Computed values

Ag8Ga8TeSe7S8 (P1) by r²SCANh -> formation energy -0.6 eV per atom
YAgSnSb (P4/nmm) by r²SCAN -> mean energy of a set of vacancies 1.19 eV
Cs2GeTe4(1 0 1) surface (Pnma) by r²SCAN+rVV10 -> ionization energy 4.0 eV
ScIrAs (Pnma) by r²SCAN -> density 10.51 g/cm³, cohesive energy 5.73 eV/atom, states at Fermi level 0.52 per eV per atom
ordered Ta2Se0.5S0.5(0 0 1) surface (P4mm) by r²SCAN+D4 -> surface energy 0.2 J/m²
Fe2Co5Ge(0 2 1) surface (Pbam) by r²SCAN (remark: perhaps lowered by a distortion) -> surface energy 2.2 J/m²
GeSb4Se7 (P-3m1) by HSE06+D3 -> volume 25 Å³ per atom
Th2Co2In (P4/mbm) by r²SCAN+rVV10 -> mean surface energy of the equilibrium shape 1.449 J/m², share of the equilibrium shape on its main form of face 42 %, flatness of the equilibrium shape 1.05, elongation of the equilibrium shape 1, sphericity of the equilibrium shape 0.95, formation energy of a 5 nm particle -0.015 eV per atom
Ti7Sn4(1 1 0) surface (C2/m) by r²SCAN (remark: on (110), with the saddle 0.79 eV below the gas) -> barrier to splitting gaseous H2O in r2SCAN 0.00 eV
Mg2PN3 (Cc) by r²SCAN -> magnetic moment 0.0 μB per atom
CuFe8Ga7Te8O48 (P312) by HSE -> density 6.12 g/cm³, energy above competing phases 82 meV/atom
HfNb3C4 (R-3m), (01-18) surface by r²SCAN (remark: on (01−18), N next to Hf, H to C) -> energy of NH3's fragments side by side in r2SCAN -0.41 eV